{"compound": "Rb3La2BiTe6", "space_group": "C2/m, No. 12", "method": "r2SCAN+rVV10", "mean Bader basin volume V_Bader of Rb [Å^3]": 30.2, "mean Bader basin volume V_Bader of La [Å^3]": 24.0, "mean Bader basin volume V_Bader of Bi [Å^3]": 27.0, "mean Bader basin volume V_Bader of Te [Å^3]": 52.0}
{"compound": "Ta5W", "space_group": "C2/m, No. 12", "method": "r2SCAN meta-GGA", "C46 [GPa]": -2.1}
{"compound": "Fe4Pd15Te", "space_group": "P4/mmm, No. 123", "method": "r2SCAN meta-GGA", "E_form [eV per atom]": -0.16}
{"compound": "Hf3Zr2Mn", "space_group": "Cmmm, No. 65", "method": "r2SCAN meta-GGA", "net spin moment [μ_B/atom]": 0.00}